First-principles data

amorphous SiO2 with 4.1 OH per nm², carrying the product of O-H* + Ru(dmpd)2 → O-Ru(dmpd)* + Hdmpd, reaction Ru(dmpd)* + H2 → RuH(dmpd)* + H* (with that H on an atom that held the fragment), supercell area 1.45 nm², p_gas = 10 Pa by transition-state theory on optB88-vdW//r²SCAN+rVV10 (remark: not checked against measurements; one patch of a glass that a learned potential made; the precursor's own reaction is doubtful; the product can fall back, so it assumes a further step that takes 1 s; the slab has a lower form) -> log10 of the net rate per site in s⁻¹, ignoring competing reactions (150 °C) -14.2, log10 of the net rate per site in s⁻¹, ignoring competing reactions (250 °C) -13.5, log10 of the net rate per site in s⁻¹, ignoring competing reactions (350 °C) -13.0, log10 of the net rate per site in s⁻¹, ignoring competing reactions (450 °C) -12.7